Calculated properties

1. hydroxylated monoclinic HfO2(001) surface (7.6 bridging OH/nm²), As atom (bonded to 3 H, and to Hf of the surface) of intact adsorbed AsH3, adsorbed at a surface density of 0.95 × 10¹⁴ per cm²: r2SCAN ΔSCF on r2SCAN+rVV10 geometries (remark: not checked against measurements) XPS chemical shift of As 3d5/2 vs. As bonded to 3 H in AsH3(g) -0.80 eV, initial-state component of the As 3d5/2 binding energy shift with respect to As coordinated by 3 H atoms in gaseous AsH3 0.73 eV, As 3d5/2 BE shift due to final-state effects, referenced to As with 3 bonded H neighbors in AsH3 vapor -1.53 eV
2. hydroxylated α-cristobalite SiO2(101) with 4.9 single silanols per nm², etch step (*O)3Si(OH) + HF(g) + NH3(g) → (*O)2SiF(OH) + *OH + NH3(g) (HF breaking the Si-O back bond, with NH3 as the proton's relay), surface unit cell of 1.63 nm²: ωB97M-V//r2SCAN+rVV10 with a CCSD(T) cluster correction (remark: not checked against measurements; the product is barely a minimum) ΔE_rxn (separated reactants → adsorbed products, before desorption) -0.50 eV
3. Mn substituting for Ti at the coincidence interface of C54 TiSi2(001) with Ta-terminated WC-type TaN(0001), solute coverage of one atom per 1.38 nm², surface unit cells matched 7:19, relative rotation 4.2°, -1.2% and -1.8% strain on TaN, a < b < c setting: RPBE (remark: not checked against measurements; an idealized interface, with no sites tried inside the TaN) ΔE_seg for the lowest-energy segregation site, bulk TiSi2 substitutional reference (negative = attractive) -0.67 eV
4. niobium (110) surface, bare before adsorption, with 4.3 × 10¹⁴ F atoms/cm² adsorbed, reaction HF(g) → F(surface) + 1/2 H2(g), surface unit cell of 0.92 nm²: RPBE//r2SCAN+rVV10 (remark: r2SCAN+rVV10 missed its lab check) avg. reaction energy, zero to current coverage -1.68 eV
5. zinc-blende GaP in F-43m, N on P's site next to a vacancy of P, charge -1, atom: P with 4 Ga at 2.34 to 2.44 Å, 3.8 Å from the defect: r2SCAN ΔSCF (remark: such values missed their lab check, which had only other elements; one k-point can split like atoms by about 0.3 eV) ΔBE(P 2p) vs. defect-free bulk -0.49 eV, initial-state contribution to the P 2p core-level shift relative to the perfect crystal -0.41 eV, final-state term of the P 2p CLS (referenced to the defect-free bulk) -0.08 eV
6. MoSi2 in I4/mmm, cleavage through a sheet of Hf on Mo sites in the (001) plane, C11b structure, 2.44 Hf per nm² or 1 per 4 primitive cells of the plane, neutral cell, cut between atomic planes 1.33 Å apart, with Si outermost on both sides: r2SCAN traction at a rigid opening displacement of 0.25 Å 26.1 GPa, traction at a rigid opening displacement of 0.45 Å 32.8 GPa, traction at a rigid opening displacement of 0.57 Å 33.7 GPa, traction at a rigid opening displacement of 0.65 Å 33.4 GPa, traction at a rigid opening displacement of 0.9 Å 30.0 GPa, traction at a rigid opening displacement of 1.4 Å 17.1 GPa
7. an extra Ca atom in amorphous HfO2, Fermi level at mid-gap: DD-PBE0 on r2SCAN geometries (remark: not checked against measurements; a learned potential made the glass) lowest-energy charge state 2 e
8. boron nitride (BN) in F-43m, nickel diffusing interstitially, path: the lowest for long-range travel, charge 0: r2SCAN (remark: it may have changed its form; not checked against measurements) activation energy for migration in the most favorable orientation, uniaxially stressed along [110] to -1% strain 1.332 eV, activation energy for migration in the most favorable orientation, uniaxially stressed along [110] to +1% strain 1.343 eV
9. a-WO3, reaction W-O + NH3 → W-NH2 + H-O of one molecule with one W-O bond, for the bond with the lowest-lying transition state identified: PBE0-D3(BJ) on r2SCAN+rVV10 geometries (remark: barely checked against measurements; a learned potential made the glass; its cells are open ones, with large voids; probably about 0.2 eV too low, to judge by coupled cluster on molecules; the search is unsure in glasses with a metal) barrier height from the molecule's lowest-energy configuration adjacent to the bond 0.90 eV
10. zinc blende ZnS, C_Zn center, atoms exchanged with reservoirs of the pure elements: r2SCAN with HSE06 band edges (remark: not checked against measurements) defect formation energy at mid-gap 6.70 eV, thermodynamically stable charge state at EF = E_VBM + Eg/2 1 e
11. short-circuited W(110)/Hf0.5Zr0.5O2(001)/W(110) capacitor with a polar Pca2_1 film, 8 cation planes, ordered alloy, bcc W strained to the film, abrupt single-domain model, polarization relative to cubic fluorite, pointing from bottom to top, one extra O atom between cation planes 2 and 3 from the bottom, one per 79 Å², neutral cell: r2SCAN+rVV10 (remark: not checked against measurements; the added atom left the layer that it was put in) incorporation energy of the added O relative to O2 at 0 K, uncorrected -1.03 eV, electrons transferred from defect to bottom-electrode atoms (Bader) -0.41, defect-induced Bader electron gain of the top electrode's own atoms -0.15, Bader charge of the added O -1.24 e
12. O vacancy near the interface of HfO2/SiO2 on the (001) surface of Si, 2.8 Å into amorphous HfO2 from interface 3 (the second SiO2/HfO2 interface), site bonded to 4 Hf: HSE06 (remark: one site in one model; the defect moves or rebonds away from this site; a lower structure may be missing; this method missed its lab check) +2/0 trap level above the silicon valence band edge 0.74 eV, E_CBM(Si) − ε(+2/0) 0.38 eV, +2/0 trap level above the valence band edge of amorphous HfO2 3.96 eV, EC − Et (+2/0, a-HfO2) 1.59 eV, +2/0 trap level above the valence band edge of amorphous SiO2 4.60 eV, EC − Et (+2/0, a-SiO2) 2.87 eV
13. molybdenum mononitride (MoN) in Pnma, P trapped at a vacancy of N, P neighbouring 6 Mo and 6 N, vacancy creation included, P from PH3 precursor giving off H2, N removed to its elemental phase: r2SCAN (remark: not checked against measurements; the defect's cell may have distorted, which slightly raises its energy) solution energy E_sol excluding zero-point energy 2.32 eV, heat of solution with zero-point correction 2.16 eV
14. SiH* dissociation to H* and Si* on the Rh(100) surface: r2SCAN+rVV10//rev-vdW-DF2 (remark: the same calculation in rev-vdW-DF2 missed its lab check; the saddle is mainly another motion than the bond's breaking) activation barrier relative to the adsorbed reactant 0.56 eV
15. clean β-Si3N4(0001) surface, surface Si atom (bonded to 3 N, and to O of the adsorbate; 0.2 Å below the adsorbate-free surface's top heavy atom) beside intact adsorbed Ti(OiPr)4, adsorbed at a surface density of 0.67 × 10¹⁴ per cm²: r2SCAN+rVV10 (remark: the surface is metastable, as it has a lower form) d_min(Si–N) 1.63 Å, Si-N bond length (max) 1.79 Å, Si–O bond length to the adsorbate 1.73 Å
16. cobalt disilicide (CoSi2) in Fm-3m, He trapped at a vacancy of Si, He in V_Si (7 Si, 6 Co nearby), solution energy with vacancy formation, μ_He = He gas, μ_Si = elemental Si: PBEsol on rescaled r2SCAN geometries (remark: not checked against measurements; a site further from the vacancy may bind it more) solution energy E_sol excluding zero-point energy 4.40 eV, energy of dissolution (r2SCAN ZPVE included) 4.53 eV
17. reaction Ni(CH2CHCH2)(Cp)* → Ni(CH2CHCH)(Cp)* + H* on Si-terminated NiSi2(111) precovered with 5.2 H per nm², 1.15 nm² surface supercell: optB88-vdW//rev-vdW-DF2 (remark: the same calculation in rev-vdW-DF2 missed its lab check on clean surfaces' barriers) activation barrier relative to the adsorbed reactant 1.22 eV, Ea,app (from the gas-phase reactant) -0.45 eV
18. divanadium nitride (V2N) in P-31m, Rh_i center: RPBE on r2SCAN geometries (remark: not checked against measurements) solution energy of Rh relative to bulk Rh 4.17 eV
19. In-Zn-O in the amorphous phase (In:Zn at. ratio 1:5), Zn atom (bonded to 5 O at 1.97 to 2.26 Å), defect-free quenched configuration #5: LAK on r2SCAN geometries (remark: such values missed their lab check; a learned potential made the glass) ⁶⁷Zn quadrupole coupling constant (C_Q) -18.4 MHz
20. V_O + F near the interface of o-Hf0.5Zr0.5O2(100) on amorphous Al2O3, 0.7 Å from interface 1 on the amorphous Al2O3 side: HISS (remark: one site in one model; not checked against measurements) binding energy Eb referenced to an isolated F atom, positive for a bound state, with the defect charge unchanged at +1 7.05 eV, binding energy (positive if bound) relative to a free F atom (Fermi level at the CBM of orthorhombic Hf0.5Zr0.5O2) 6.12 eV
21. gas-phase reaction of the precursor Rh(hfac)(CO)2 with the co-reactant NH3, giving RhH(hfac)(NH2)(CO)2 by oxidative addition, hfac: hexafluoroacetylacetonate: ωB97X-D3(BJ) Δ‡S at 298 K and 1 bar (singlet PES, referenced to separated reactants) -140.6 J/(mol K), ΔE_ZPE (singlet TS minus separated reactants) -4.4 kJ/mol
22. clean (111) surface of aluminum, adsorbed product of the step Ni(CO)4 → Ni(CO)3* + CO*, adsorbed at a surface density of 0.91 × 10¹⁴ per cm²: r2SCAN on r2SCAN+rVV10 geometries (remark: the product may have lower forms) work function after adsorption 4.43 eV
23. gaseous Cr(CO)5(NH3)⁺, doublet, cation of: amminepentacarbonylchromium: ωB97X-D3(BJ) distance from the Cr centre to the nearest ligand C atom 1.976 Å, longest Cr(center)–C(ligand) distance 1.982 Å, R_Cr–N 2.172 Å, minimum C-Cr-C angle 85 °, max. bond angle C-Cr-C 180 °, smallest ∠(C–Cr–N) 89 °
24. reaction Ru(tmm)(CO)3* → Ru(CH2C(CH)CH2)(CO)3* + H* on Ru(10-15) precovered with 2.4 tmm per nm², 1.69 nm² cell, tmm: trimethylenemethane: harmonic transition-state theory on optB88-vdW//rev-vdW-DF2 (remark: the same calculation in rev-vdW-DF2 missed its lab check on clean surfaces' barriers; a ligand is bound by another atom than usual; the barrier may be far too high, as the path may not begin at the reactant's lowest pose; may be too fast, as any rise to the separated fragments isn't counted) log10 of the forward rate coefficient in s⁻¹ at 200 °C 5.5, log10 of the forward rate coefficient in s⁻¹ at 300 °C 7.1, log10 of the forward rate coefficient in s⁻¹ at 400 °C 8.2
25. the aqueous oxidation of the Al-As bond of Al(OH)2(H2O)-AsH2 (a cluster model of AlAs) by Br2, 3 further explicit waters, etchant at 1 mol/L, multistep oxidation: r2SCAN-D4/SMD//B3LYP-D4 (remark: this method missed its lab check; the change with temperature is unreliable; rough, as its top isn't a saddle; the metal has fewer neighbors than in many solids, so may react far more easily than its film; the metal may hold too few waters; ωB97M-V's barriers on metals are below measured ones) base-10 logarithm of the per-bond Eyring rate in s⁻¹ at 80 °C and an etchant concentration of 1 mol L⁻¹ 11.0
26. cyclo[CCCCHCHCH] adsorbed on Si-terminated tetragonal WSi2(112) precovered with 14.5 Si per nm², 1.24 nm² surface supercell: rev-vdW-DF2 (remark: the surface itself rearranges; the layer rearranges into a lower form than its reference; the search may have missed a lower arrangement of the layer) sum of net atomic Bader charges over the adsorbate -2.00 e, adsorption-induced work function change -0.46 eV, upper end of the adsorbate's harmonic vibrational spectrum 3089 cm⁻¹
27. adsorbed H2 on IrAl(110) (mixed Al/Ir termination, H precoverage 11.7 nm⁻²), 1.02 nm² surface supercell: rev-vdW-DF2 (remark: this method missed its lab check on clean surfaces) energy of adsorption (negative = exothermic) -0.06 eV
28. gaseous SiH3(NSi2H6), name: trisilylamine (TSA): binary-encounter-Bethe (BEB) theory on G0W0 levels//ωB97X-D3(BJ) (remark: not checked against measurements) Maxwellian electron-impact ionization rate coefficient at Te = 2 eV 2.8e-16 m³/s, Maxwellian electron-impact ionization rate coefficient at Te = 3 eV 2.8e-15 m³/s, Maxwellian electron-impact ionization rate coefficient at Te = 5 eV 2e-14 m³/s, Maxwellian electron-impact ionization rate coefficient at Te = 10 eV 1.1e-13 m³/s
29. periclase (magnesia), Na_Mg–Na_Mg, charge -1, spin 1/2, about C2v symmetry, nucleus: Mg with 6 O at 2.09 to 2.11 Å, 3.43 Å from the atom with the most spin, mean of 2 alike: HSE06 (remark: HSE06, which gave the structure, may spread the hole too far; the isotropic part lacks core polarization) smallest-magnitude principal value of the ²⁵Mg hyperfine tensor 0.37 MHz, ²⁵Mg A-tensor eigenvalue ranked second by absolute value 0.65 MHz, ²⁵Mg principal hyperfine coupling constant of largest magnitude 0.72 MHz
30. clean (111) surface of platinum, surface Pt atom (bonded to H and 9 Pt; level with the adsorbate-free surface's top heavy atom; one of 2 alike) beside reacted SiH(NMe2)3 (split into C6H18N3Si (on Pt) and H (on Pt)), adsorbed at a surface density of 0.94 × 10¹⁴ per cm²: r2SCAN on r2SCAN+rVV10 geometries (remark: other products may be lower) ground-state q_Bader(Pt) -0.05 e, atoms-in-molecules (AIM) charge on Pt with the core vacancy present and its charge counted 0.02 e
31. rutile germania in P4_2/mnm, vanadium at the germanium position, charge 0, spin 1/2, about D2h symmetry, nucleus: V with 6 O at 1.91 to 1.92 Å, part of the defect and with the most spin: HSE06 (remark: not checked against measurements) ⁵¹V nuclear quadrupole coupling constant (NQCC) -10.9 MHz, asymmetry parameter of the electric-field-gradient (EFG) tensor 0.27
32. amorphous SrTiO3, reaction Sr-O + H2 → Sr-H + H-O of one molecule with one Sr-O bond, at one 2.48 Å bond picked as typical, with the attacked Sr bonded to 6 O, and the leaving O to 1 Ti and 3 Sr at angles of 99°, 110° and 149° to the bond, with the molecule beside it, before it reacts: r2SCAN+rVV10 (remark: a learned potential made the glass; other bonds change too) QTAIM charge of the attacked Sr center 1.62 e, AIM charge on the departing oxygen atom -1.31 e, QTAIM charge of the molecule's attacking H atom -0.02 e, AIM charge on the hydrogen atom being transferred -0.03 e